DFT results

B on Si's site next to interstitial Li in diamond cubic Si in Fd-3m (in its lowest form at each charge) was studied in HSE06, where its lowest principal value of the elastic dipole (positive if it expands the crystal) (charge 0) equals -8.6 eV, its middle principal value of the elastic dipole (positive if it expands the crystal) (charge 0) equals -6.5 eV and its highest principal value of the elastic dipole (positive if it expands the crystal) (charge 0) equals -6.5 eV. Within transition-state theory on r2SCAN+rVV10, the reaction Ru(cymene)(chd) → C16H21Ru* + H* (by C-H scission; Ru(cymene)(chd) = (1,3-cyclohexadiene)(p-cymene)ruthenium) at a full inhibitor layer of acetylacetone (enol) (bound by Hacac → C5H7O2* + ½ H2; 2.5 per nm²) on bare (0001) face of ruthenium (1.57 nm² surface unit cell, gas-phase pressure of 10 Pa) (remark: not checked against measurements; the inhibitors move aside, over an unknown barrier; with estimated vibrations) is found to have a Arrhenius activation energy of the reaction from the adsorbed state (250 °C) of 1.75 eV, a log10 of the prefactor of the reaction from the adsorbed state in s⁻¹ (250 °C) of 12.3, a log10 of the rate constant of the reaction from the adsorbed state in s⁻¹ (250 °C) of -4.6 and a log10 of the reaction probability per collision (250 °C) of -14.5.